monoclinic hafnium dioxide (space group P21/c, #14), N_O defect, charge +2, spin 1/2, on the O site with 3 Hf at a mean 2.08 Å, about C1 symmetry, nucleus: Hf with 7 O at 2.03 to 2.26 Å, 3.09 Å from the atom with the most spin by HSE (remark: the isotropic part lacks core polarization) → ¹⁷⁷Hf HFC principal value Aii (lowest in magnitude) 21.8 MHz, principal component of A(¹⁷⁷Hf) with the second-largest magnitude 22.2 MHz, ¹⁷⁷Hf HFC principal value Aii (greatest in magnitude) 29.8 MHz